{"formula": "transition state of the gas-phase reaction Hf(CH3O)3Cp + C6H5OH → Hf(OC6H5)(CH3O)2Cp + CH3OH", "case": "singlet path; second reactant: a molecular model of a phenolic hydroxyl; surface modeled: an oxidised carbon mask, or a resist", "xc": "ωB97X-D3(BJ)", "magnitude of the imaginary frequency [cm-1]": 696, "total Hirshfeld charge on the first reactant's atoms [e]": 0.07}
{"formula": "transition state of the gas-phase ligand exchange WH2Cp2 + Zn(C2H5)2 → WH(C2H5)Cp2 + ZnH(C2H5)", "case": "on the singlet surface", "xc": "ωB97X-D3(BJ)", "magnitude of the imaginary frequency [cm-1]": 168, "W-Zn distance (additional bond between the two reactants) [Å]": 2.78, "W-Zn Mayer bond order (additional bond between the two reactants)": 0.25, "total Hirshfeld charge on the first reactant's atoms [e]": 0.09}
{"formula": "transition state for the oxidative addition reaction Pt(CH3)2(CO)2 + H2 → PtH2(CH3)2(CO)2 in the gas phase", "case": "on the singlet surface", "xc": "ωB97X-D3(BJ)", "magnitude of the imaginary frequency [cm-1]": 651, "total Hirshfeld charge on the first reactant's atoms [e]": -0.02}
{"formula": "first-order saddle point on the gas-phase potential energy surface for WF6 + SiH3OH → W(OSiH3)F5 + HF", "case": "singlet path; second reactant: a molecular model of a lone silanol, in its smallest model; surface modeled: silica", "xc": "ωB97X-D3(BJ)", "magnitude of the imaginary frequency [cm-1]": 379, "total Hirshfeld charge on the first reactant's atoms [e]": -0.05}
{"formula": "the transition state of the gas-phase ligand exchange SiH2Cl2 + Al(C2H5)3 → SiHCl2CH2CH3 + AlH(C2H5)2", "case": "singlet path", "xc": "ωB97X-D3(BJ)", "magnitude of the imaginary frequency [cm-1]": 115, "Si-Al distance (additional bond between the two reactants) [Å]": 2.59, "Si-Al Mayer bond order (additional bond between the two reactants)": 0.29, "total Hirshfeld charge on the first reactant's atoms [e]": -0.13}
{"formula": "WO2Cl2 + Si2H6 → WH(O)2Cl + SiH3SiH2Cl ligand-exchange transition state in the gas phase", "case": "on the singlet surface", "xc": "ωB97X-D3(BJ)", "magnitude of the imaginary frequency [cm-1]": 259, "W-Si distance (additional bond between the two reactants) [Å]": 3.12, "W-Si Mayer bond order (additional bond between the two reactants)": 0.17, "total Hirshfeld charge on the first reactant's atoms [e]": -0.10}
{"formula": "transition state for the oxidative addition reaction RhCl(CO) + HCl → RhHCl2(CO) in the gas phase", "case": "triplet PES", "xc": "ωB97X-D3(BJ)", "magnitude of the imaginary frequency [cm-1]": 696, "total Hirshfeld charge on the first reactant's atoms [e]": 0.13, "net spin population on the first reactant's atoms": 1.85}
{"formula": "transition state of the gas-phase protolysis Pt(MeCp)(CH3)3 + HCl → Pt(MeCp)(CH3)2Cl + CH4", "case": "step 2 of 2 on the singlet surface", "xc": "ωB97X-D3(BJ)", "magnitude of the imaginary frequency [cm-1]": 81, "Pt-H distance (additional bond between the two reactants) [Å]": 1.96, "Pt-H Mayer bond order (additional bond between the two reactants)": 0.17, "total Hirshfeld charge on the first reactant's atoms [e]": 0.58}
{"formula": "transition state of the gas-phase reaction Ru(C2H5)Cp(CO)2 + Si(NH2)4 → Ru(NH2)Cp(CO)2 + Si(NH2)3(CH2CH3)", "case": "singlet path; second reactant: a molecular model of an amino group; surface modeled: silicon nitride", "xc": "ωB97X-D3(BJ)", "remark": "another of the model's groups binds in the highest saddle, which may lie too low", "magnitude of the imaginary frequency [cm-1]": 193, "Ru-Si distance (additional bond between the two reactants) [Å]": 2.67, "Ru-Si Mayer bond order (additional bond between the two reactants)": 0.13, "Ru-N distance (additional bond between the two reactants) [Å]": 2.19, "Ru-N Mayer bond order (additional bond between the two reactants)": 0.46, "total Hirshfeld charge on the first reactant's atoms [e]": -0.01}
{"formula": "first-order saddle point on the gas-phase potential energy surface for SiCl3(CH2CH2CH3) + HOSiH2OSiH2OH → SiCl2(CH2CH2CH3)(OSiH2OSiH2OH) + HCl", "case": "singlet path; second reactant: a molecular model of a pair of neighbouring silanols; surface modeled: silica", "xc": "ωB97X-D3(BJ)", "magnitude of the imaginary frequency [cm-1]": 159, "total Hirshfeld charge on the first reactant's atoms [e]": -0.17}
{"formula": "transition state of the gas-phase ligand exchange RuCp2 + AlH3 → RuHCp + AlH2Cp", "case": "step 1 of 2 on the singlet surface", "xc": "ωB97X-D3(BJ)", "magnitude of the imaginary frequency [cm-1]": 392, "Ru-Al distance (additional bond between the two reactants) [Å]": 2.91, "Ru-Al Mayer bond order (additional bond between the two reactants)": 0.23, "total Hirshfeld charge on the first reactant's atoms [e]": 0.27}
{"formula": "transition state of the gas-phase abstraction Ru(dmbd)(CO)3 + OH → Ru(CH3C(CH2)C(CH2)CH2)(CO)3 + H2O", "case": "doublet path; dmbd: 2,3-dimethylbutadiene", "xc": "ωB97X-D3(BJ)", "magnitude of the imaginary frequency [cm-1]": 690, "total Hirshfeld charge on the first reactant's atoms [e]": 0.08, "net spin population on the first reactant's atoms": 0.34}